Computed values

According to HSE06 hybrid DFT, threefold-coordinated oxygen vacancy adjacent to La in polar HfO2 at Δμ(O) = −3.8 eV has a first-electron relaxation energy of 1.15 eV, an optical ionization energy of the first trapped electron of 3.27 eV and a binding energy E_bind of 1.70 eV.